{"formula": "GaN (0001) surface, 2×2, Ga adatoms, otherwise adsorbate-free", "case": "neutral P atom on N's site, cell cross-section 1.05 nm² parallel to the surface", "xc": "r2SCAN+rVV10", "remark": "includes a rearrangement of the surface", "Bader charge of the P atom (in the fourth atomic layer) [e]": -1.16}